Computed values

Q: What does r²SCAN give for the neutral Va_Rb defect (9-fold site) in Rb2PdSSe [Cmc2_1] (30-site supercell)?
A: The mean outward shift of the defect site's first shell of neighbours is -0.040 Å and the largest shift of a host atom is 0.335 Å.

Task: estimate the HSE result for the neutral Va_Cd defect (site 1 of 3) in PbCd3Se2Te2 [Pm] (32-site supercell).
Answer: mean outward shift of the defect site's first shell of neighbours -0.348 Å and largest shift of a host atom 1.235 Å

Task: estimate the r²SCAN result for a neutral Ga vacancy (next to 2 N) in Ga4NPAs2 [Amm2] (32-atom cell) (remark: doubtful: the result may have an error that comes from the set-up or the analysis).
Answer: mean outward shift of the defect site's first shell of neighbours 0.572 Å

Q: What does r²SCAN give for the neutral Va_V defect (site 1 of 2) in CaHfV2O8 [I-4m2] (36-site supercell)?
A: The mean outward shift of the defect site's first shell of neighbours is -0.255 Å and the largest shift of a host atom is 0.828 Å.